Simulation summary

DFT-r2SCAN predicts that Cs2FeF4 (I4/mmm) has a cell volume per atom of 19 A^3/atom.